Calculated properties

1. dried non-crystalline SiO₂ with strained, surface-exposed Si and free OH at an areal density of 1.4 nm⁻², O atom (in CHO2; bonded to C; accepting an H bond from O) of reacted HCOOH (split into CHO2 (on Si) and H (on O)), at a coverage of 0.69/nm²: r²SCAN on r²SCAN+rVV10 geometries (remark: one small patch, and a learned potential made the glass; the surface is metastable, as it has a lower form; other products may be lower) Bader charge of O (ground state) -1.18 e, Bader charge of O (with the core hole, counting its charge) -0.65 e, adsorbate's gain of Bader electrons with the core hole (which overstates the charge transfer) 0.11